Simulation summary

Within r²SCAN+rVV10, the band of the skeletal bend at C bonded to O and W (mixed with the skeletal bend at W bonded to five C and four Ru; the higher in wavenumber of 2 such; 5 modes per cell) at the reacting site after the step W(CO)6 → W(CO)5* + CO* on Ru(0001) with no preadsorbed species (slab model with a cell area of 1.0 nm²) (remark: such values missed their lab check in r2SCAN+rVV10; the product may have lower forms) is found to have a harmonic vibrational frequency (intensity-weighted average) of 513 cm-1.
The band of the C-C stretch of CH3 bonded to C (mixed with the rock of CH3 bonded to C; skeletal bend at C bonded to three C and N; the highest in wavenumber of 4 such; 2 modes per cell) at the reacting site before the step O-SiH2(NHtBu)* + H2O → O-SiH2(OH)* + tBuNH2 (earlier: SiH2(NHtBu)2 binds at O-H and loses NHtBu as tBuNH2) on amorphous InGaZnO4 with 6.9 OH per nm² (1.2 nm² cell) was studied in rev-vdW-DF2 (remark: such values missed their lab check in r2SCAN+rVV10; one small patch, and a learned potential made the glass), where its harmonic vibrational frequency (intensity-weighted average) equals 1211 cm-1.
The band of the Al-O stretch of OH bonded to two Al and Ru (2 modes per cell) at the reacting site after the step Ru(dmbd)(CO)3 → Ru(dmbd)(CO)2* + CO (dmbd = 2,3-dimethylbutadiene) on hydroxylated α-Al2O3(0001), with 15.3 bridging OH per nm² (1.4 nm² cell) was studied in r²SCAN+rVV10 (remark: such values missed their lab check in r2SCAN+rVV10; the product may have lower forms), where its harmonic vibrational frequency (intensity-weighted average) equals 596 cm-1.
The band of the O-H stretch of hydrogen-bonded OH bonded to Si (the 3rd highest in wavenumber of 3 such; one mode per cell) at the reacting site after the step O-H* + SiMe3(OEt) → O-SiMe2(OEt)* + CH4 on amorphous SiO2 surface with 4.1 OH groups per nm² (slab model with a cell area of 1.5 nm²) was studied in r²SCAN+rVV10 (remark: such values missed their lab check in r2SCAN+rVV10; one small patch, and a learned potential made the glass; the product may have lower forms), where its harmonic wavenumber equals 3213 cm-1 and its harmonic vibrational frequency upon H-to-D isotopic substitution equals 2350 cm-1.